## monoclinic HfO2, Cu substituting for Hf, net spin 1 μB at charge 0 and 2 μB at charge -1, in a metastable form at charge -1
DD-r2SCAN results
remark: the same atoms are lower as another defect; such values missed their lab check
lattice relaxation energy in charge state 0, starting from the relaxed structure of charge state -1: 1.13 eV
Huang–Rhys factor for lattice relaxation after the charge-state change -1 → 0, evaluated in charge state 0: 25
effective phonon energy at charge 0, 0/-1 configuration coordinate: 40 meV
lattice relaxation energy in charge state -1, starting from the relaxed structure of charge state 0: 1.22 eV
Huang–Rhys factor for lattice relaxation after the charge-state change 0 → -1, evaluated in charge state -1: 28
effective phonon energy at charge -1, 0/-1 configuration coordinate: 38 meV

## InGaZnO4 (#10), W substituting for In, with its cations ordered, on the In site with 6 O neighbours at a mean 2.19 Å, net spin 1 μB at charge +2 and 2 μB at charge +1
DD-r2SCAN results
remark: such values missed their lab check
lattice relaxation energy in charge state +2, starting from the relaxed structure of charge state +1: 1.00 eV
Huang–Rhys factor for lattice relaxation after the charge-state change +1 → +2, evaluated in charge state +2: 21
effective phonon energy at charge +2, +2/+1 configuration coordinate: 44 meV
lattice relaxation energy in charge state +1, starting from the relaxed structure of charge state +2: 1.03 eV
Huang–Rhys factor for lattice relaxation after the charge-state change +2 → +1, evaluated in charge state +1: 22
effective phonon energy at charge +1, +2/+1 configuration coordinate: 43 meV

## β-Si3N4, interstitial Ir atom, net spin 0 μB at charge -1 and 1 μB at charge -2
DFT-r2SCAN results
remark: one charge is never the lowest (negative U); such values missed their lab check
lattice relaxation energy in charge state -1, starting from the relaxed structure of charge state -2: 1.54 eV
Huang–Rhys factor for lattice relaxation after the charge-state change -2 → -1, evaluated in charge state -1: 70
effective phonon energy at charge -1, -1/-2 configuration coordinate: 20 meV
effective phonon energy at charge -2, -1/-2 configuration coordinate: 20 meV
emission bandwidth at 0 K for hole capture by a center of charge -2: 0.42 eV

## alpha-quartz SiO2 (P3221), interstitial Ir, net spin 0 μB at charge -1 and 1 μB at charge -2, in a metastable form at charge -2
DD-r2SCAN results
remark: from an extrapolated curve; such values missed their lab check
lattice relaxation energy in charge state -2, starting from the relaxed structure of charge state -1: 3.05 eV

## diamond cubic Si, complex formed by an interstitial N atom and a substitutional S impurity, net spin 0 μB at charge +1 and 1 μB at charge 0
DFT-HSE06 results
remark: depends on the cell's size; such values missed their lab check
lattice relaxation energy in charge state +1, starting from the relaxed structure of charge state 0: 0.03 eV
Huang–Rhys factor for lattice relaxation after the charge-state change 0 → +1, evaluated in charge state +1: 0.99
effective phonon energy at charge +1, +1/0 configuration coordinate: 28 meV
lattice relaxation energy in charge state 0, starting from the relaxed structure of charge state +1: 0.02 eV
Huang–Rhys factor for lattice relaxation after the charge-state change +1 → 0, evaluated in charge state 0: 0.88
effective phonon energy at charge 0, +1/0 configuration coordinate: 26 meV

## 4H-SiC, complex formed by a C vacancy and Ti substituting for Si, on the hexagonal site of C and the quasi-cubic site of Si, net spin 0 μB at charge +2 and 1 μB at charge +1
DFT-HSE06 results
remark: such values missed their lab check
lattice relaxation energy in charge state +2, starting from the relaxed structure of charge state +1: 0.44 eV
Huang–Rhys factor for lattice relaxation after the charge-state change +1 → +2, evaluated in charge state +2: 9.5
effective phonon energy at charge +2, +2/+1 configuration coordinate: 40 meV
lattice relaxation energy in charge state +1, starting from the relaxed structure of charge state +2: 0.43 eV
Huang–Rhys factor for lattice relaxation after the charge-state change +2 → +1, evaluated in charge state +1: 9.3
effective phonon energy at charge +1, +2/+1 configuration coordinate: 40 meV

## wurtzite GaN (#186), Tc substituting for Ga, net spin 2 μB at charge +2 and 1 μB at charge +1
DFT-HSE06 results
remark: such values missed their lab check
lattice relaxation energy in charge state +2, starting from the relaxed structure of charge state +1: 0.54 eV
Huang–Rhys factor for lattice relaxation after the charge-state change +1 → +2, evaluated in charge state +2: 11
effective phonon energy at charge +2, +2/+1 configuration coordinate: 42 meV
lattice relaxation energy in charge state +1, starting from the relaxed structure of charge state +2: 0.53 eV
Huang–Rhys factor for lattice relaxation after the charge-state change +2 → +1, evaluated in charge state +1: 11
effective phonon energy at charge +1, +2/+1 configuration coordinate: 41 meV

## sapphire (Al2O3), P substituting for Al, net spin 1 μB at charge -1 and 0 μB at charge -2
DFT-r2SCAN results
remark: such values missed their lab check
lattice relaxation energy in charge state -1, starting from the relaxed structure of charge state -2: 1.80 eV
Huang–Rhys factor for lattice relaxation after the charge-state change -2 → -1, evaluated in charge state -1: 36
effective phonon energy at charge -1, -1/-2 configuration coordinate: 44 meV
lattice relaxation energy in charge state -2, starting from the relaxed structure of charge state -1: 1.68 eV
Huang–Rhys factor for lattice relaxation after the charge-state change -1 → -2, evaluated in charge state -2: 34
effective phonon energy at charge -2, -1/-2 configuration coordinate: 42 meV

## α-Ge, substitutional Ir impurity, net spin 1 μB at charge 0 and 0 μB at charge -1
HISS results
remark: the spin is unsure; such values missed their lab check
lattice relaxation energy in charge state 0, starting from the relaxed structure of charge state -1: 0.21 eV
Huang–Rhys factor for lattice relaxation after the charge-state change -1 → 0, evaluated in charge state 0: 16
effective phonon energy at charge 0, 0/-1 configuration coordinate: 13 meV
lattice relaxation energy in charge state -1, starting from the relaxed structure of charge state 0: 0.19 eV
Huang–Rhys factor for lattice relaxation after the charge-state change 0 → -1, evaluated in charge state -1: 17
effective phonon energy at charge -1, 0/-1 configuration coordinate: 11 meV